With r2SCAN+SOC, we obtain for a Mg-for-Sn substitution (Mg_Sn) in BaNi2SnSb (P4/nmm) (dopant: Mg, 10%) a mean density of states in a window of roughly ±0.4 eV centred on E_F of 0.711 states/eV per atom.
With OFR2, we obtain for a Ni-for-Ge substitution (Ni_Ge) (site 1 of 2) in Pd2Ge (P31m) (substituted fraction x = 1/9) a mean density of states in a window of roughly ±0.4 eV centred on E_F of 0.456 states/eV per atom, an electron spin polarization in an energy window around E_F of -16.51 %, a net spin magnetization integrated over the cell of 1.432 μ_B and a largest atomic spin magnetic moment of 0.898 μ_B.
With SG4, we obtain for a neutral Ni-on-W antisite in Ti2WNi (Fm-3m) (32-atom cell) a mean density of states in a window of roughly ±0.4 eV centred on E_F of 0.804 states/eV per atom.
Calculations on neutral interstitial Mg (Mg_i) in Ca3Mg7Ag4 (C2/m) (42 atoms/cell) with optB88-vdW yield a mean density of states in a window of roughly ±0.4 eV centred on E_F of 0.535 states/eV per atom.
Calculations on Pt2Co4NiAl7 (Pm) with BEEF-vdW yield a mean density of states in a window of roughly ±0.4 eV centred on E_F of 0.419 states/eV per atom, an electron spin polarization in an energy window around E_F of 8.31 %, a largest atomic spin magnetic moment of 0.734 μ_B and a ΔE_mix vs. P2/m Pt2Ni5Al7 and P2/m Pt2Co5Al7 of 2.807 meV per atom.
With rVV10, we obtain for a Ga-for-Zn substitution (Ga_Zn) (12-fold site) in Zr3Zn3N (Fd-3m) (substituted fraction x = 1/12) a mean density of states in a window of roughly ±0.4 eV centred on E_F of 0.655 states/eV per atom.
Calculations on a Ta-for-Ti substitution (Ta_Ti) in Ti2RuAu (P4/mmm) (substituted fraction x = 1/16) with MS-B86bl yield a mean density of states in a window of roughly ±0.4 eV centred on E_F of 0.776 states/eV per atom.
Calculations on Bi substituting for Sn (next to 3 Ge and 1 Sn) in Sn5SiGe6 (P1) (1 in 10) with HSE06 yield a mean density of states in a window of roughly ±0.4 eV centred on E_F of 0.141 states/eV per atom.